First-principles data

LAK run on interstitial H in a stack of orthorhombic Hf0.5Zr0.5O2 between TiN(111) electrodes with 5.6 more O per nm², 8.1 Å from the electrode's outer plane at interface 1, in the orthorhombic Hf0.5Zr0.5O2, 6.3×10¹³ per cm² (remark: one site in one model; only one void was searched; not checked against measurements) finished: E_form (EF = electrode Fermi level, μ referenced to molecular H2) = 0.14 eV
ωB97M-V//r2SCAN+rVV10 run on H-terminated In0.5Ga0.5P(001)-(2×2), reaction In(CH3)3(g) + H* → In(CH3)2* + CH4(g) (exchange with a surface group; the molecule's C atom bonds to the surface group's H atom, and the rest of the molecule stays on the surface) at a surface P atom, one H on each dimer, 1.28 nm² cell (remark: not checked against measurements; one random arrangement of the alloy) finished: energy of adsorption before reaction, with negative values for bound states = -1.07 eV, net reaction energy including product desorption, from separated reactants to separated products = -1.22 eV, reaction energy from separated reactants to adsorbed products, before desorption = -1.47 eV, energy of desorption of the gaseous product = 0.26 eV
r2SCAN+rVV10 run on vitreous LaAlO3, reaction La-O + H2O → La-OH + H-O of one molecule with one La-O bond, at one 2.22 Å bond picked for a low transition state and for a low product, with the attacked La bonded to 6 O, and the leaving O to 3 La at angles of 118° and 127° to the bond, in the product (remark: a learned potential made the glass; other bonds change too; the molecule falls apart with no barrier; the attacked bond doesn't fully break) finished: Bader effective charge of the La being attacked = 2.22 e, Bader charge q(O) of the leaving atom = -1.37 e, QTAIM charge of the molecule's O atom = -1.36 e, Bader charge on the transferred H atom = 0.62 e
HSE06 hybrid DFT run on beta-trisilicon tetranitride, complex of a silicon antisite on the nitrogen site and a missing nitrogen atom, on the N site with 3 Si neighbours at a mean 1.73 Å and the N site with 3 Si neighbours at a mean 1.74 Å, net spin 0 μB at charge +2 and 1 μB at charge +1, in a metastable form at charge +2 (remark: such energies were too low in their lab check) finished: vertical emission energy for radiative electron capture at charge state +2 = 3.20 eV, vertical photoionization energy for electron emission from charge state +1 = 5.32 eV, Eem for hole capture at q = +1 (vertical, if radiative) = 0.44 eV, vertical photoionization energy for hole emission from charge state +2 = 2.57 eV